{"formula": "tetragonal ZrVF6", "sg": "I4/mmm", "xc": "DFT-PBEsol", "lattice parameter a [Å]": 5.712, "unit-cell edge length c [Å]": 8.073, "volumetric mass density [g/cm³]": 3.230, "mean distance to the closest neighbouring atom [Å]": 2.018}